Simulation summary

wurtzite AlN with Y on 25% of the cation sites, stress-free, one quasi-random Al36Y12N48 cell, single domain by r2SCAN+rVV10 (remark: not checked against measurements) => piezoelectric constant e33 1.92 C/m², piezoelectric constant e31 -0.77 C/m², piezoelectric constant e15 -0.42 C/m², piezoelectric constant e31,f of a clamped film -1.64 C/m²